crystal  symmetry  system  method  remark  result
HfP2ScTi2  No. 107  -  PET-MAD-S 1.6 (machine-learned potential)  without LO-TO splitting  highest zone-center phonon frequency 369 cm⁻¹
Au2InSb  No. 6  [010] axis strained uniaxially by +1.5%  r²SCAN+SOC  -  density of states within about 0.2 eV of the Fermi level 0.386 states/eV per atom; mean Fermi velocity 9.085 10⁵ m/s; energy relative to the unstrained cell 0.695 meV/atom; uniaxial stress, positive in tension 0.489 GPa
B5N3AsP  Amm2  -  GGA-PBEsol  -  volume 10.3 Å³ per atom
silver thioaluminate  No. 84  same cell size and shape as AgAlSe2  HSE  without LO-TO splitting  highest zone-center phonon frequency 502 cm⁻¹
Ga4SSeTe2  No. 160  -  DFT-LDA  -  volume 25.2 Å³ per atom
GeNiPtSi  No. 25  -  r²SCAN  -  lowest optical phonon at the zone centre (negative if imaginary) 120.9 cm⁻¹
Os2SnTi  No. 225  -  DFT-LDA  -  density of states within about 0.2 eV of the Fermi level 0.069 states/eV per atom; shear modulus (Hill average) 126.1 GPa; Young's modulus (Hill average) 327.7 GPa; elastic constant C11 431.7 GPa; elastic constant C12 191.9 GPa; elastic constant C44 130.5 GPa
Ru4PtNi  Cmmm  on the lattice of Fe4PtNi  GGA-PBEsol  -  density of states within about 0.2 eV of the Fermi level 0.856 states/eV per atom